Simulation summary

Compound; Space group; Functional; Remark; Result
ordered Sn0.75Si0.25O2; Cmmm; LDA; doubtful: it includes the strain energy of another functional's geometry; energy of formation -2.20 eV per atom
CrTiCN; Cm; PET-OMat-S (machine-learned potential); -; bulk modulus 221 GPa